Calculated properties

tetragonal ZrNbPd$_{12}$Sb$_2$ (I4/mmm) | DFT-PBEsol | elastic constant C33: 268.8 GPa | elastic constant C44: 91.45 GPa | Poisson's ratio (Hill average): 0.339 | longitudinal speed of sound in a polycrystal: 4.971 km/s | transverse speed of sound in a polycrystal: 2.456 km/s | elastic Debye temperature: 328.4 K
triclinic C$_6$H$_6$In$_2$F$_2$O$_4$ (P-1) | DFT (LDA) (remark: doubtful) | hole mass (harmonic mean over directions): 3.896 m_e
monoclinic In$_3$Al$_3$As$_4$Bi$_2$ (Cm) | PET-OMAD-S (machine-learned potential) | volume: 28 Å³/atom
orthorhombic Co$_2$Pt$_2$Ni$_3$ (Cmmm) | PBEsol+DMFT | largest lasting moment of a d shell in the paramagnet: 1.205 μB | largest instantaneous moment of a d shell: 1.759 μB | mass enhancement of the quasiparticles: 2.581
orthorhombic HfCuPb (Pnma), under biaxial strain of +2% in the (100) plane | DFT-r2SCAN | longest distance from Hf to its first shell of neighbours: 3.434 Å | strain normal to the (100) plane: -1.667 %
monoclinic CrPd$_3$Au (C2/c), ferromagnetic | r²SCAN-L | density of states within about 0.2 eV of the Fermi level: 1.051 states/eV per atom | spin polarisation near the Fermi level: 56.44 % | largest spin moment on one atom: 3.348 μB
tetragonal AuBSe$_2$ (I-42d) | PET-OMat-S (machine-learned potential) | volume: 19 Å³/atom
hexagonal Zr$_2$Ir$_2$SnAl (P-6m2), using the Zr$_2$Ir$_2$GaAl cell parameters | DFT-HSE06 | calculated band gap: 0.0 eV